Crystal; Case; Method; Remark; Result
β-Si3N4(0001) passivated by 6.0 NH2 and 6.0 NH per nm²; etch step (*N)2(*NH)Si(NH2) + HCl(g) + H2O(g) → (*N)2(*NH)SiCl + H2O(g) + NH3(g) (HCl replacing NH2, with H2O as the proton's relay), 1.50 nm² cell; r2SCAN+rVV10; "this method missed its lab check on barriers; a higher saddle may lie on the way; the saddle covers only a later part of the step"; "activation barrier (from the adsorbed state) 2.07 eV; transition-state energy (relative to the separated reactants) 0.30 eV"
clean Ge(001)-2×1 with −1.5% in-plane biaxial strain; reaction SiH3CH3(g) → SiH2CH3* + H* (dissociative adsorption) at the two atoms of one dimer (bare Ge and bare Ge), 2.48 nm² cell; r2SCAN+rVV10; this method missed its lab check on barriers; "activation barrier (from the adsorbed state) 0.64 eV; transition-state energy (relative to the separated reactants) 0.13 eV; reverse barrier 1.72 eV; overall barrier (largest rise from any state to a later one) 0.64 eV"